First-principles data

According to CCSD(T)//ωB97X-D3(BJ), gaseous C(OH)2 (name: dihydroxocarbon) (remark: not checked against measurements) has a vertical ionization energy of 9.83 eV, an adiabatic ionization energy of 9.08 eV, an adiabatic electron affinity (anion is a weakly bound complex of fragments) of 1.51 eV and a vertical detachment energy (VDE) of the anion as a loosely bound fragment complex of 1.10 eV.
At the transition-state theory on optB88-vdW//r²SCAN+rVV10 level, HfCl4 adsorbed on W(110) (clean surface) (1.13 nm² cell) (remark: not checked against measurements) shows an activation energy for molecular desorption from the Arrhenius equation at 250 °C of 2.60 eV, a log10 k_des (k_des in s⁻¹) for desorption of the intact molecule at 150 °C of -13.5, a log10 k_des (k_des in s⁻¹) for desorption of the intact molecule at 250 °C of -7.6, a log10 k_des (k_des in s⁻¹) for desorption of the intact molecule at 350 °C of -3.6 and a log10 k_des (k_des in s⁻¹) for desorption of the intact molecule at 450 °C of -0.7.
At the PBEsol ΔSCF on r²SCAN+rVV10 geometries level, a Cl atom (bonded to Ga, and to Al of the surface; one of 2 alike) of intact adsorbed GaCl3 on NiAl(110) (clean surface) (coverage 1.08 per nm²) (remark: its lab check passed, but had no case like this; at best metastable, as a reacted form is lower) shows an EB(Cl 2p3/2) (EF = 0, calibrated to one experimental line) of 198.54 eV.
According to r²SCAN ΔSCF on r²SCAN+rVV10 geometries, an O atom (bonded to S, and to Cu of the surface) of intact adsorbed SO2 on bare Cu(111) (coverage 1.14 per nm²) has an EB(O 1s) (EF = 0, calibrated to one experimental line) of 530.15 eV.
According to r²SCAN+rVV10//rev-vdW-DF2, CO* on Hf/N-terminated HfN(100) (1.03 nm² cell) (remark: not checked against measurements; the surface itself rearranges; at best metastable in rev-vdW-DF2; a forced packing, past saturation; the program warned about an electronic state) has an average chemisorption or physisorption energy per adsorbate at 15.6 per nm², negative if bound of -0.74 eV.
At the r²SCAN+rVV10 level, SiMe2Cl2 adsorbed on a free monolayer of MoS2 (coverage 0.72 per nm², intact) shows a deformation energy of the surface of 0.00 eV, a distortion energy of the adsorbate, E_dist,ads of 0.00 eV, an adsorbate-slab interaction energy, excluding deformation energies of -0.38 eV and a nonlocal dispersion contribution to the adsorption energy of -0.30 eV.
According to ωB97M-V//ωB97X-D3(BJ), the gas-phase dissociative electron attachment e⁻ + C4F10 → n-C3F7⁻ + CF3 (parent molecule: decafluorobutane) (remark: not checked against measurements) has a thermodynamic energy threshold E_thr at 0 K of 1.89 eV.
According to PBEsol ΔSCF on r²SCAN+rVV10 geometries, a Zn atom (bonded to 2 C, and to O of the surface) of intact adsorbed ZnMe2 on amorphous InGaZnO₄ with a surface OH density of 6.9 nm⁻² (coverage 0.86 per nm²) (remark: its lab check passed, but had no case like this; one small patch, and a learned potential made the glass; the surface is metastable, as it has a lower form) has an EB(Zn 2p3/2) − EB(substrate Zn 2p3/2) of 0.64 eV.
At the r²SCAN-D4//ωB97X-D3(BJ) level, gaseous GeH3(NMe2) (name: (dimethylamino)germane) (remark: not checked against measurements) shows a vertical ionization energy of 8.09 eV and an adiabatic ionization energy of 7.50 eV.
At the transition-state theory on optB88-vdW//r²SCAN+rVV10 level, trichloro(cyclopentadienyl)hafnium adsorbed on a-Si₃N₄ surface bearing 4.3 NH₂ groups and 4.3 NH groups per nm² (1.16 nm² cell) (remark: not checked against measurements; one patch of a glass that a learned potential made; the slab has a lower form) shows an activation energy for molecular desorption from the Arrhenius equation at 250 °C of 1.35 eV, a log10 k_des (k_des in s⁻¹) for desorption of the intact molecule at 150 °C of 3.6, a log10 k_des (k_des in s⁻¹) for desorption of the intact molecule at 250 °C of 6.7, a log10 k_des (k_des in s⁻¹) for desorption of the intact molecule at 350 °C of 8.8 and a log10 k_des (k_des in s⁻¹) for desorption of the intact molecule at 450 °C of 10.2.
According to RPBE, the fcc Rh(111) / 4 atomic planes of fcc Al(111) / fcc Rh(111) junction (listed from the bottom up, strained by up to 3.2%, close-packed rows parallel, the two leads aligned) (remark: the same calculation in r2SCAN missed its lab check; an idealized interface) has an adhesion energy between the aluminum layer and the upper rhodium of 4.29 J/m2.
At the r²SCAN+rVV10 level, a surface Al atom (bonded to 6 O; 5.5 Å below the adsorbate-free surface's top heavy atom) beside reacted XeF2 (split into Xe (with no bond to the surface) and 2 × F (on Al)) on amorphous Al2O3 with 7.2 F per nm² (coverage 0.90 per nm²) (remark: one small patch, and a learned potential made the glass; the surface is metastable, as it has a lower form; other products may be lower) shows a distance from Al to its nearest bonded O neighbour of 1.83 Å and a longest Al–O bond of 1.98 Å.
According to transition-state theory on HSE06-D3(BJ)//r²SCAN+rVV10, the reaction O-H* + MoCl5 → O-MoCl4* + HCl at a full inhibitor layer of butylphosphonic acid (bound by BuPO3H2 + OH* → PC4H10O3* + H2O; 1.4 per nm²), less one molecule per cell, on amorphous WO₃ with an OH density of 4.1 nm⁻², as a model of native W oxide (1.46 nm² cell, gas at 10 Pa) (remark: not checked against measurements; one patch of a glass that a learned potential made; with estimated vibrations) has a log10 of the rate constant from the adsorbed state in s⁻¹ at 400 °C of 6.7.
According to rev-vdW-DF2//r²SCAN+rVV10, the reaction BCl3 → BCl2* + Cl* (dissociative adsorption) on bare Mo(110) (1.12 nm² cell) (remark: not checked against measurements) has a pre-reaction adsorption energy, negative when bound of -2.15 eV, a reaction energy from separated reactants to product of -3.03 eV and a reaction energy relative to the separated reactants, product at the best site found of -3.19 eV.
At the optB88-vdW//rev-vdW-DF2 level, adsorbed NH₂ + adsorbed O → adsorbed NH + adsorbed OH on Ru/Si-terminated CsCl-type RuSi(110) (remark: not checked against measurements) shows a ΔE_rxn (species adsorbed separately) of -0.03 eV.
According to RPBE//r²SCAN+rVV10, the ligand transfer O* + SF4 → O-SF3* + F*, which hands F to a top Si atom (originally bonded to 4 O) on amorphous SiO₂ with 1.4 free OH groups per square nanometre (1.45 nm² cell) (remark: not checked against measurements; one patch of a glass that a learned potential made; other bonds change too; the site is in a strained three-membered ring; the surface is metastable, as it has a lower form) has a reaction energy relative to the separated reactants of -0.72 eV.